First-principles data

| Formula | Symmetry | Theory | Mean distance from the V site to its 10 nearest neighbours [Å] |
|---|---|---|---|
| VW4Ge3Si7 | #8 | GGA-PBEsol | 2.606 |
| Pd2V2GeSi3 | Pm | GGA-PBE | 2.662 |